Task: estimate the r2SCAN+rVV10 result for the reaction O-AlMe(OiPr)* → O-AlHMe* + Me2C=O (β-hydride elimination; following O-H* + AlMe2(OiPr) → O-AlMe(OiPr)* + CH4; the grafted Al is bonded to one O and one OH of the surface) on α-cristobalite SiO2(101) with 4.9 single silanols per nm² (1.63 nm² cell) (remark: not checked against measurements; a higher saddle may lie on the way).
Answer: E_a 2.38 eV, reverse activation energy from the adsorbed products 0.51 eV and max(E_j − E_i) over all states i and later states j of the reaction path, including the desorbed state 2.73 eV

Q: What does LAK on r2SCAN geometries give for a Ga atom (bonded to 4 O at 1.76 to 1.93 Å) in InGaZnO4 (amorphous, low density, 5.53 g/cm³) (quenched structure 7, no defects) (remark: such values missed their lab check; a learned potential made the glass)?
A: The ⁷¹Ga quadrupole coupling constant (C_Q) is -27.1 MHz.

Task: estimate the hybrid DFT (HSE06) result for interstitial Ir in diamond cubic Si [Fd-3m] (net spin 0 μB at charge +1 and 1 μB at charge 0) (remark: the spin is unsure; from an extrapolated curve; such barriers missed their lab check, and real ones can be far lower).
Answer: classical barrier for hole capture at charge state 0 (configuration-coordinate diagram) 0.08 eV

Q: What does r2SCAN molecular dynamics give for one impact of a neutral 25 eV He atom on bare W(100) surface (projectile launched perpendicular to the surface, aimed to miss top-layer tungsten by 0.70 Å and tungsten 1.5 Å deep by 1.57 Å, 0 K substrate, depths taken from the highest host atom, negative above it) (remark: one trajectory, not a mean)?
A: The lattice kinetic energy of the slab at time 10.8 fs is 0.78 eV, the lattice kinetic energy of the slab at time 12.8 fs is 0.84 eV, the lattice kinetic energy of the slab at time 18.9 fs is 0.83 eV, the lattice kinetic energy of the slab at time 25 fs is 0.76 eV, the lattice kinetic energy of the slab at time 31.4 fs is 1.07 eV and the lattice kinetic energy of the slab at time 37.2 fs is 0.92 eV.

Task: estimate the r2SCAN + T-matrix and Boltzmann transport result for interstitial Ni in zinc-blende InP [F-43m] (neutral) (remark: this method missed its lab check).
Answer: threshold defect concentration (10% decrease in lattice thermal conductivity κ_lat, 300 K) 9.6e+17 per cm³ and threshold defect concentration (50% decrease in lattice thermal conductivity κ_lat, 300 K) 2.2e+19 per cm³

Q: What does r2SCAN+rVV10//rev-vdW-DF2 give for NH3(ads) → NH2(ads) + H(ads) on Mo(321) at a C precoverage of 9.0 nm⁻² (lateral cell area: 1.11 nm²) (remark: the same calculation in rev-vdW-DF2 missed its lab check on clean surfaces' barriers; the surface itself rearranges; the search may have missed a lower arrangement of the layer; may include a further rebuilding of the surface; any barrier to entering the layer is left out)?
A: The transition-state energy relative to the gas-phase reactant is -0.45 eV.

Task: estimate the PBEsol on r2SCAN+rVV10 geometries result for anatase TiO2 with 2 Ca for Ti and 2 O vacancies in 8 formula units (lowest arrangement found, stress-free, space group P-1, the ideal anatase cell's axes a ≤ b) (remark: not checked against measurements; the anatase cell is probably only metastable; the anatase cell is partly reconstructed).
Answer: a-axis Born effective charge averaged over the Ti atoms 4.75 e, average Ti Born charge Z* parallel to b 4.49 e, mean titanium Born dynamical charge along c 5.03 e, a-axis Born effective charge averaged over the Ca atoms 2.84 e, average Ca Born charge Z* parallel to b 2.20 e and mean calcium Born dynamical charge along c 2.66 e

Q: What does HSE06 (relaxed in HSE06) give for oxygen vacancy in amorphous Ga–Zn–O (Ga:Zn = 1:5) (number of atoms: 150, sample index: 7, Fermi level: CBM, reference: ½O2) (remark: a learned potential made the glass; not checked against measurements; corrected for the glass's own relaxation)?
A: The E_f at the most stable site (q = +2) is 2.50 eV.